formula; case; functional; Hirshfeld charge on each OH group [e]; stockholder (Hirshfeld) charge on S [e]; Hirshfeld partial atomic charge on the oxygen without a bonded hydrogen neighbour [e]; Hirshfeld spin population per OH group; Hirshfeld atomic spin population of sulfur; Hirshfeld spin population of the oxygen atom with no attached hydrogen
gaseous SO(OH)2⁺; doublet, cation of: sulfurous acid; ωB97X-D3(BJ); 0.21; 0.69; -0.11; 0.14; 0.42; 0.30